DFT results

Ti-doped 2H-MoS$_{2}$ monolayer (free-standing) with Ti replacing Mo and a neighbouring adsorbed H atom by hybrid DFT (HSE06) (remark: the same atoms are lower as another defect; such sites, shapes and spins missed their lab check) → minimum Ti–S distance for defect charge 0 2.37 angstrom, Bader charge of the Ti atom in charge state 0 1.70 e, minimum H–S distance for defect charge 0 1.35 angstrom, perpendicular height of the H atom above the sheet's outermost atomic plane for q = 0 1.24 angstrom, Bader charge of the H atom in charge state 0 0.08 e, total magnetic moment (spin only) in charge state -1 0.0 μ_B
wurtzite CdS, point defect $\mathrm{Ti_{Cd}}$ by DD-RSH-CAM → d$_{NN}$(Ti–S) at q = +2 2.27 angstrom, Δr(Ti) from the lattice site, q = +2 0.01 angstrom, d$_{NN}$(Ti–S) at q = +1 2.39 angstrom, Δr(Ti) from the lattice site, q = +1 0.01 angstrom, d$_{NN}$(Ti–S) at q = 0 2.50 angstrom, Δr(Ti) from the lattice site, q = 0 0.02 angstrom